First-principles data

G0W0@ωB97X-D3(BJ)//ωB97X-D3(BJ) run on gaseous ZrF(OH)3, name: fluorotrihydroxozirconium (remark: not checked against measurements) finished: binding energy of occupied level 7 (counted from the highest, with levels of like energy grouped) = 30.2 eV, binding energy of occupied level 8 (counted from the highest, with levels of like energy grouped) = 34.3 eV, binding energy of occupied level 9 (counted from the highest, with levels of like energy grouped) = 38.4 eV, binding energy of occupied level 10 (counted from the highest, with levels of like energy grouped) = 38.8 eV